We ran r2SCAN meta-GGA on a (110) slab of AuInSn (space group F-43m, no. 216) (9.3 Å thick) and found that its average nearest-neighbor distance ⟨dNN⟩ is 2.819 Å, its film thickness measured between the outermost atomic centers is 7.355 Å and its shortest interatomic distance d_min is 2.757 Å.

We ran DFT (PBEsol) on a thin film exposing the (10-10) face of Be3N2 (t ≈ 7 Å, outermost Be atoms replaced with Zn) and found that its average nearest-neighbor distance ⟨dNN⟩ is 1.686 Å, its distance between the outermost atomic planes is 7.019 Å and its nearest-neighbour separation between a substitutional atom and the host film is 1.865 Å.

We ran DFT (PBEsol) on a thin film exposing the (100) face of FeIr2Pt (t ≈ 8 Å, outermost Fe atoms replaced with Ru) and found that its average nearest-neighbor distance ⟨dNN⟩ is 2.594 Å, its distance between the outermost atomic planes is 5.753 Å and its nearest-neighbour separation between a substitutional atom and the host film is 2.615 Å.

We ran r2SCAN meta-GGA on a (001) slab of Ba4InO (space group I4_1/a, no. 88) (18.0 Å thick) and found that its average nearest-neighbor distance ⟨dNN⟩ is 2.706 Å, its film thickness measured between the outermost atomic centers is 16.67 Å and its shortest interatomic distance d_min is 2.480 Å.

We ran DFT (PBEsol) on a (001) slab of Co5Pt6Ni (space group Immm, no. 71) (11.3 Å thick) and found that its average nearest-neighbor distance ⟨dNN⟩ is 2.560 Å, its film thickness measured between the outermost atomic centers is 9.393 Å and its shortest interatomic distance d_min is 2.513 Å.

When the (110) surface of NpCl4 (space group I41/amd) (8.7 Å film) is calculated with DFT (PBEsol), the average nearest-neighbor distance ⟨dNN⟩ is 2.566 Å, the film thickness measured between the outermost atomic centers is 8.778 Å and the shortest interatomic distance d_min is 2.452 Å.

When a thin film exposing the (111) face of Rh3Ga (t ≈ 13 Å, outermost Ga atoms replaced with Pt) is calculated with DFT (PBEsol), the average nearest-neighbor distance ⟨dNN⟩ is 2.648 Å, the distance between the outermost atomic planes is 10.93 Å and the nearest-neighbour separation between a substitutional atom and the host film is 2.680 Å.

When a (010) slab of Nb8Ir (space group Fmmm, no. 69) (9.7 Å thick) is calculated with r2SCAN meta-GGA, the average nearest-neighbor distance ⟨dNN⟩ is 2.678 Å, the film thickness measured between the outermost atomic centers is 8.296 Å and the shortest interatomic distance d_min is 2.525 Å.